We ran r²SCAN on tetragonal SnSiO$_4$ [I$\bar{4}$, #82] (cell parameters taken from GeSiO$_4$) and found that its computed direct gap E$_g$,dir is 4.403 eV.
In the lab, CdTe (F-43m) shows an electron mobility of 1000 cm²/(V s) (298 K) and a hole mobility of 100 cm²/(V s) (300 K, undoped). In the lab, CdTe (phase not stated) shows a hole mobility of 100 cm²/(V s) (300 K, pure material) and a hole mobility of 100 cm²/(V s) (300 K, pure material, phonon-limited). In the lab, CdTe (zincblende, F-43m) shows an electron mobility of 1000 cm²/(V s) (300 K) and an electron mobility of 1100 cm²/(V s). We ran PBEsol on HSE06 bands+SOC on hexagonal cadmium telluride and found that its directionally averaged electron mobility at 300 K is 1284 cm² V⁻¹ s⁻¹, its μ$_n$ (⊥ c, T = 300 K) is 1262 cm² V⁻¹ s⁻¹, its mobility of electrons parallel to the c axis at T = 300 K is 1330 cm² V⁻¹ s⁻¹, its μ$_h$ (300 K, directional average) is 91.51 cm² V⁻¹ s⁻¹, its μ$_h$ in the basal plane at 300 K is 102.9 cm² V⁻¹ s⁻¹ and its hole mobility along the c axis at 300 K is 68.72 cm² V⁻¹ s⁻¹.
Experimentally, CdSe (hexagonal, P63mc) has a band gap of 1.74 eV. We ran HSEsol on CdSe [P63/mmc] and found that its computed direct gap E$_g$,dir is 0.706 eV.
We ran MS2 on cubic In$_4$P$_3$As [P$\bar{4}$3m, #215] (cell parameters taken from In$_4$P$_3$Sb) and found that its computed direct gap E$_g$,dir is 0.446 eV.
We ran r2SCAN+SOC on hexagonal TaVC$_2$ [P$\bar{6}$m2, #187] (cell parameters taken from TaNbC$_2$) and found that its computed E$_g$ is 0.00 eV.
When hcp Ag [P63/mmc] (+2% uniaxial strain along [1-100]) is calculated with GGA-PBEsol, the average transverse strain is -0.695 %.
We ran GGA-PBEsol on cubic NiAsSe [P2$_1$3, #198] and found that its VRH Poisson's ratio is 0.277, its longitudinal wave velocity of the polycrystalline aggregate is 5.292 km s⁻¹, its shear sound speed (polycrystalline) is 2.938 km s⁻¹ and its θ$_D$ from elastic constants is 385.9 K.
We ran PET-MAD-S 1.6 (machine-learned potential) on AlB2-type yttrium diboride [P6/mmm, #191] (+0.75% (10$\bar{1}$0) biaxial strain) and found that its wavenumber of the lowest-lying optical phonon at the Brillouin zone centre (negative if imaginary) is 315.6 cm⁻¹.
When rock-salt BaTe [Fm-3m] (at 2 GPa) is calculated with PBE+D3(BJ), the computed E$_g$ is 1.45 eV.
We ran PBE+D3(BJ) on tetragonal CdZnS$_2$ [P$\bar{4}$m2, #115] (-2.4% (001) biaxial strain) and found that its wavenumber of the lowest-lying optical phonon at the Brillouin zone centre (negative if imaginary) is 60.86 cm⁻¹.
We ran GGA-PBEsol on In2BAs3 [I-4m2] (on the lattice of Ga2BAs3) (remark: doubtful) and found that its density of states within about 0.2 eV of the Fermi energy is 0.071 states/eV per atom.
When trigonal magnesium germanium nitride (MgGeN$_2$) [P3m1, #156] is calculated with r²SCAN (remark: doubtful), the ΔH$_f$ is -0.55 eV per atom.